Simulation summary

We ran optB88-vdW//rev-vdW-DF2 on the decomposition of MoF6* to MoF5* + F* over silicon-terminated Mo3Si(110) with preadsorbed molybdenum (17.7 atoms/nm²) (lateral cell area: 1.35 nm²) (remark: the same calculation in rev-vdW-DF2 missed its lab check on clean surfaces' barriers; no saddle, as the path falls straight to the products) and found that its apparent barrier along the proposed path, referenced to the gas-phase reactant is -5.67 eV. When C on O's site next to C on Si's site in α-quartz SiO2 (P3221) (in its lowest form at each charge) is calculated with HSE06 (remark: not checked against measurements), the ε(+1/+2) − Ev is 1.83 eV, the rate of change with pressure of ET − EV for the (+2/+1) level is 30 meV/GPa and the shift per unit pressure of the (+2/+1) trap depth measured from the conduction band edge, EC − ET is 75 meV/GPa.